{"formula": "ScAsTe", "sg": "P4/nmm", "case": "(100) surface, 5.8 Å film", "xc": "DFT-LDA", "remark": "doubtful: it includes the strain energy of another functional's geometry", "surface energy per unit area [J m-2]": 1.20}
{"formula": "CrMo₂C₂", "sg": "C2/m, #12", "xc": "DFT (PBEsol)", "average volume per atom [Å³ per atom]": 10.7}
{"formula": "Co₅Pt₃Pd₂", "sg": "P4/mmm, #123", "case": "Co-site Fe (next to 4 Co and 8 Pt), Fe doping level: 10%", "xc": "SOGGA11", "electronic DOS in a window of about ±0.4 eV centered on the Fermi energy [states/eV per atom]": 1.226, "spin polarisation of the electronic states near the Fermi level [%]": -58.86, "net spin magnetic moment per cell [Bohr magnetons]": 22.66, "maximum local spin moment [Bohr magnetons]": 2.907}
{"formula": "In₂Al", "sg": "C2/c, #15", "case": "(001) facet, t_film = 8.9 Å", "xc": "PET-MAD-S 1.6 (machine-learned potential)", "remark": "doubtful", "surface energy per unit area [J m-2]": 0.49}
{"formula": "Sn2Si3C4Ge", "sg": "Imm2", "xc": "SevenNet-0 (machine-learned potential)", "remark": "doubtful: the cell is unstable against strain in DFT", "bulk modulus K [GPa]": 135}
{"formula": "rock-salt zinc oxide", "case": "Zn-site Fe, 1/16 substitution", "xc": "r2SCAN meta-GGA", "remark": "doubtful: the run may have ended in a false, metastable or unconverged electronic or spin state", "average bond length at the dopant site (6 nearest neighbors) [angstrom]": 2.121}
{"formula": "KMgSbBr₆", "sg": "P312, #149", "xc": "HSE06 hybrid DFT", "theoretical energy band gap [eV]": 3.76}
{"formula": "Ru₂Cl₅I", "sg": "Amm2, #38", "case": "neutral Cl vacancy (site 2 of 3), 32-atom supercell, elemental reference states", "xc": "PET-MAD-S 1.6 (machine-learned potential)", "remark": "doubtful: it includes the strain energy of another functional's geometry", "ΔE_f [eV]": 2.92}